Simulation summary

| Formula | Symmetry | Theory | Calculated electronic band gap [eV] |
|---|---|---|---|
| TiS (titanium monosulfide) | No. 187 | BLYP | 0.00 |